According to r²SCAN ΔSCF on r²SCAN+rVV10 geometries, a W atom (in Cl3W; bonded to 3 Cl, and to 4 Si of the surface) of reacted WCl5 (split into Cl3W (on Si) and 2 × Cl (on Si)) on p(2×2) asymmetric-dimer reconstruction of clean Si(100) (surface concentration Γ = 0.85 nm⁻²) (remark: not checked against measurements; other products may be lower; about the mean of a spin-split line; less sure for a transition metal in a compound) has an initial-state contribution to the tungsten 4f7/2 chemical shift from tungsten with 6 bonded fluorine neighbours in WF6 vapour of -4.56 eV. At the r²SCAN ΔSCF on r²SCAN+rVV10 geometries level, a W atom (in F4W; bonded to 4 F, and to 3 Ge of the surface) of the adsorbed product of the step WF5* → WF4* + F* (earlier: WF6 dissociates at its bond to F) on p(2×2) asymmetric-dimer reconstruction of clean Ge(100) (surface concentration Γ = 0.78 nm⁻²) (remark: not checked against measurements; the product may have lower forms; less sure for a transition metal in a compound) shows an initial-state contribution to the tungsten 4f7/2 chemical shift from tungsten with 6 bonded fluorine neighbours in WF6 vapour of -3.15 eV.